Compound & Symmetry & System & Theory & Remark & Result \\
\hline
Sr2BiI & R-3m & temperature: 300 & derived from AMSET without the carriers' screening of phonons (r2SCAN's bands fitted to HSE06's, with spin-orbit coupling), and from the phonons' Boltzmann equation (r2SCAN+rVV10) & - & peak n-type ZT at 900 K with the lattice thermal conductivity scaled from 300 K 1.71 \\
Ca$_{2}$V$_{2}$O$_{7}$ & P2$_{1}$/c, #14 & - & r2SCAN+U & - & calculated density 3.00 g/cm³ \\
ZnGa$_{4}$ON$_{4}$ & R3m, #160 & temperature: 300, grain: 20 & Boltzmann equation in r2SCAN & - & average lattice thermal conductivity at 300 K from the Boltzmann transport equation with r2SCAN 64.93 W/(m K); lowest directional κ$_{L}$ at 300 K (r2SCAN, phonon BTE) 46.76 W/(m K); ratio of maximum to minimum directional lattice thermal conductivity at 300 K from the Boltzmann transport equation with the r2SCAN functional 1.58; average phonon linewidth-to-frequency ratio at 300 K from the Boltzmann transport equation with r2SCAN 0.50 %; fraction of the phonon thermal conductivity carried by interband tunneling at 300 K (r2SCAN BTE) 0.00 %; lattice thermal conductivity κ$_{L}$ at 300 K with 20 nm grains (r2SCAN) 11.9 W/(m K) \\
BiAs & R3m, #160 & - & r2SCAN+D4 & - & volume per atom 28.0 Å3/atom \\
Li$_{2}$LaScCd$_{2}$BiSbAs$_{2}$ & P3m1, #156 & - & DFT-r2SCAN & - & volume per atom 25.2 Å3/atom \\
InGeTe2 & R-3m & - & DFT (LDA) & - & calculated density 6.88 g/cm³; E$_{hull}$ (compound itself excluded from the hull) 15 meV atom⁻¹; density of states at the Fermi level 0.42 per eV per atom \\
BaB$_{2}$C$_{16}$ & Cmmm, #65 & - & DFT-r2SCAN & - & bulk modulus 108 GPa \\
Ag2BeSiTe4 & I-42m & - & DFT-HSE06 & - & volume per atom 28.2 Å3/atom \\
K$_{3}$Bi$_{3}$Ti$_{4}$V$_{2}$O$_{18}$ & P2, #3 & - & DFT-r2SCAN & - & volume per atom 13.2 Å3/atom \\
TiSi3C4 & P3m1 & - & Meep, on r2SCAN with the gap of HSE06 & - & efficiency of one zone of a flat lens at a wavelength of 532 nm 76 % \\
(201) SeO$_{2}$ surface & P4$_{1}$2$_{1}$2, #92 & - & r2SCAN+rVV10 & perhaps lowered by a distortion & surface formation energy 0.28 J/m^2 \\
Tl$_{2}$CoMnO$_{6}$ & R3, #146 & - & r2SCAN+U & - & net magnetization 0.60 μ_B/atom \\